Computed values

According to PBEsol, hawleyite (cadmium monosulfide) (at 6 gigapascals) has a signed birefringence (n<sub>ε</sub> − n<sub>ω</sub>) of 0.000. In experiments on CdS (P63mc) at ambient pressure, the size of the birefringence is 0.018 (single crystal, at 650 nm).
According to PET-OMat-S (machine-learned potential), Zr<sub>4</sub>Al<sub>2</sub>CN (P-31m) has a Hill shear modulus of 84.56 GPa, a Hill Young's modulus E<sub>H</sub> of 206.8 GPa, a largest normal-mode wavenumber at the simulation cell's Brillouin-zone center of 580.0 cm⁻¹ and an energy relative to the ordered P-3m1 structure of -17.10 meV/atom.
At the r2SCAN level, a two-dimensional (2D) nanosheet of ScTeCl (+3.6% in-plane uniaxial strain perpendicular to the shortest lattice vector, other dimensions fixed) shows a theoretical smallest valence-to-conduction band gap at the same k-point of 2.453 eV.
According to r2SCAN+rVV10, FeIr<sub>3</sub> (Pm-3m) (remark: not the ground state) has a DOS near E<sub>F</sub> (about ±0.2 eV) of 0.829 states/eV per atom, a spin polarization P close to the Fermi level of 25.16 %, a Hill shear modulus of 165.1 GPa, a Hill Young's modulus E<sub>H</sub> of 422.7 GPa, a c<sub>11</sub> of 462.1 GPa and a c<sub>12</sub> of 249.8 GPa.
At the SevenNet-0 (machine-learned potential) level, Ti<sub>3</sub>Co<sub>3</sub>Ge<sub>2</sub>Si (P-6) (ε<sub>biax</sub> = -1% in the (0001) plane) shows a volume per atom of 13.4 Å³ per atom.
At the PET-MAD-S 1.6 (machine-learned potential) level, CsCl-type TiZn (remark: without LO-TO splitting) shows a highest optical phonon frequency at Γ of 227 cm⁻¹.
According to r2SCAN, sodium metaantimonate (NaSbO<sub>3</sub>) (P4/mbm) (remark: doubtful) has a harmonic mean of the directional hole effective masses of 1.257 m_e.
At the LDA level, GaAlAsP (Cm) (uniaxially strained by +3% along [100], zero transverse strain) (remark: doubtful: the result may owe much to the strain of another method's geometry) shows an average electron effective mass of 0.11 m_e.
At the rev-vdW-DF2 level, MnMoAs<sub>2</sub>Cl<sub>2</sub> (Cm) shows a formation energy per atom of -0.41 eV/atom.
According to PBEsol, ordered Hf<sub>0.4</sub>Ti<sub>0.6</sub>N (Immm) (ε<sub>biax</sub> = -1.5% in the (010) plane) has a longest Hf–neighbour distance in the first coordination sphere of 2.209 angstrom and a lattice strain perpendicular to the (010) planes of 0.549 %.
At the rigid-ion Morse (force field) level, Ba3ZrSn2O9 (P4/mmm) (+2.4% biaxial strain in the (001) plane) shows an energy difference ΔE with respect to the unstrained lattice of 15.94 meV/atom and an average in-plane stress (tensile positive) of 7.063 GPa.
According to PBE, monoclinic ZnTl₂SiS₄ (C2/m) (cell parameters taken from Tl₂ZnTiS₄) has a mean distance to the closest neighbouring atom of 2.534 angstrom and a mean distance between the silicon site and the 6 closest atoms of 2.388 angstrom.